PBE+D3(BJ) run on orthorhombic AlB6N7 in Fmm2 finished: average volume per atom = 9.4 Å³ per atom
DFT-PBE run on hexagonal InGa2Sb3 in P63mc finished: average volume per atom = 32.2 Å³ per atom
DFT-PBE run on orthorhombic BiPb2TaO6 in Pmm2 finished: average volume per atom = 17.7 Å³ per atom
DFT-PBEsol run on CsCl-type NdCd, biaxially strained by +2% in the (110) plane finished: average volume per atom = 28.4 Å³ per atom